Calculated properties

NiAs-type AlAs (P63/mmc), Zn substituting for Al, 1 in 18 | PBEsol | substitution energy 0.82 eV
ZnP2O4H4 (Pmma), S-on-O substitution (S_O) (2-fold site), 1-in-16 replacement | optPBE-vdW (remark: doubtful: it includes the strain energy of another functional's geometry) | substitution energy 2.89 eV
RbBaBr3 (Pmmn), Ca-on-Rb substitution (Ca_Rb), 1-in-6 replacement | PBEsol | substitution energy 0.92 eV
Hf3TiS2Se6 (P3m1), Sb-on-Se substitution (Sb_Se) (site 4 of 6), 1-in-18 replacement | SevenNet-l3i5+D3(BJ) (machine-learned potential) | substitution energy 2.17 eV
BiO2 (Pnna), Sn-on-Bi substitution (Sn_Bi) (site 1 of 2), 1-in-16 replacement | r2SCAN | substitution energy 0.25 eV
In2Al (C2/c), Ga-on-Al substitution (Ga_Al), 1-in-8 replacement | HSE06 | substitution energy -0.16 eV
Sr2SiS4 (P21/m), I-on-S substitution (I_S) (site 2 of 3), 1-in-16 replacement | HSE06 | substitution energy 1.74 eV
HfNi2Si2 (I4/mmm), In-on-Si substitution (In_Si), 1-in-10 replacement | BEEF-vdW | substitution energy 2.66 eV
B1 TiC, Pd-on-Ti substitution (Pd_Ti), 1-in-16 replacement | optPBE-vdW (remark: doubtful: it includes the strain energy of another functional's geometry) | substitution energy 4.96 eV
Ca5Cu2Cd (Fmmm), Al-on-Cd substitution (Al_Cd), 1-in-4 replacement | PET-MAD-S 1.6 (machine-learned potential) | substitution energy 0.28 eV
rock-salt TiN (Fm-3m), Rh-on-Ti substitution (Rh_Ti), 1-in-16 replacement | optB88-vdW (remark: doubtful: it includes the strain energy of another functional's geometry) | substitution energy 5.84 eV
Hg8SeTe7 (P-42m), Bi-on-Te substitution (Bi_Te) (site 2 of 4), 1-in-14 replacement | HSE06 | substitution energy 1.43 eV
majindeite (Mg2Mo3O8), Sr-on-Mo substitution (Sr_Mo), 1-in-6 replacement | SCAN (remark: doubtful: it includes the strain energy of another functional's geometry) | substitution energy 1.18 eV
ZnIn7 (Fm-3m), Ni-on-Zn substitution (Ni_Zn), 1-in-4 replacement | HSE06 (remark: doubtful) | substitution energy 0.48 eV
AsO2, Br-on-O substitution (Br_O) (site 1 of 3) in a sheet, 1-in-16 replacement | LAK (remark: doubtful: it includes the strain energy of another functional's geometry) | substitution energy 1.22 eV
Mg3Ru2Ga3 (P-62m), Pt-on-Ru substitution (Pt_Ru), 1-in-6 replacement | r²SCAN+rVV10 | substitution energy -0.88 eV
AgAl3As2Te2 (P-4m2), I-on-Te substitution (I_Te), 1-in-8 replacement | PBEsol (remark: doubtful) | substitution energy 0.76 eV
Fe3Pt (R-3m), Pd substituting for Pt, 1 in 8 | r²SCAN+rVV10 | substitution energy 0.52 eV
Sn2Ge2SSe7 (P1), Al-on-Ge substitution (Al_Ge) (next to 6 Se), 1-in-4 replacement | vdW-DF3-opt1 (remark: doubtful: it includes the strain energy of another functional's geometry) | substitution energy -1.40 eV
TaRe3S4Te4 (R3m), Sb substituting for Ta, 1 in 4 | r2SCAN | substitution energy 2.99 eV
Hf8C4N3 (C2/m), Nb substituting for Hf (next to 4 C and 1 N), 1 in 16 | SevenNet-l3i5 (machine-learned potential) | substitution energy 0.70 eV
Pt3NiSe8 (R-3m), Au-on-Pt substitution (Au_Pt), 1-in-12 replacement | SevenNet-l3i5 (machine-learned potential) (remark: doubtful: it includes the strain energy of another functional's geometry) | substitution energy 1.34 eV
Al2B3N5 (Imm2), Ga-on-B substitution (Ga_B) (site 2 of 2), 1-in-15 replacement | MACE-MPA-0 (machine-learned potential) | substitution energy 1.64 eV
Hf2Ta3VC6 (P3m1), Sc-on-Hf substitution (Sc_Hf) (site 2 of 2), 1-in-8 replacement | PET-MAD-S 1.6 (machine-learned potential) | substitution energy 0.36 eV